Calculated properties

## sapphire (Al₂O₃), C incorporated on the O sublattice complexed with a missing O atom, charge -1, spin 1/2, about C1 symmetry, nucleus: Al with 5 O at 1.86 to 1.97 Å, with the most spin
HSE results
²⁷Al nuclear quadrupole coupling constant (NQCC): 4.05 MHz
EFG asymmetry (Vxx − Vyy)/Vzz: 0.47
net spin within the atom's Voronoi cell: 0.287 electrons
l = 0 projected spin population in the atom's PAW sphere: 0.036 electrons
site-projected net spin of p character (PAW sphere): 0.046 electrons
d-projected spin magnetization within the atom's PAW sphere: 0.012 electrons

## wurtzite AlN [P6₃mc], missing N atom complexed with an interstitial H atom, charge -1, spin 1/2, about C1 symmetry, nucleus: Al with 3 N at 1.90 to 1.92 Å, with the most spin
PBEsol on HSE06 geometries results
²⁷Al nuclear quadrupole coupling constant (NQCC): -3.19 MHz
net spin within the atom's Voronoi cell: 0.171 electrons